Within r2SCAN, B₂CeIr₂ in #70 is found to have a (ρλ)_max (worst transport axis) of 24.7 ×10⁻¹⁶ Ω m² and a degree of spin polarization of the current of -21 %.